DFT results

crystal & space group & functional & ΔE$_f$ [eV atom⁻¹] \\
\hline
In1 Ru2 Sb5 & P2$_1$ & r2SCAN+rVV10 & -0.20 \\